Computed values

* quartz (SiO₂) (P3₂21), Si self-interstitial (Siᵢ), net spin 0 μB at charge +4 and 1 μB at charge +3, in a metastable form at charge +3: DD-r2SCAN (remark: one charge is never the lowest (negative U); an unsure charge correction; one vibration describes it poorly; such values missed their lab check) Huang Rhys factor (charge +4, from the geometry of charge +3) 90, effective phonon energy (charge +4, along the +4/+3 configuration coordinate) 40 meV, effective phonon energy (charge +3, along the +4/+3 configuration coordinate) 22 meV, emission width at 0 K (hole capture at charge +3) 0.62 eV